DFT results

Calculations on Lu₃GeSe₂ (Immm) with DFT (PBEsol) yield a bulk modulus of 82 GPa.
With PET-OMat-S+D3(BJ) (machine-learned potential), we obtain for Zr₃N₄ (Fd3̄m) a mean lattice thermal conductivity at 300 K of 9.653 W/(m K) and a mean lattice thermal conductivity at 300 K with a single isotope of each element of 9.771 W/(m K).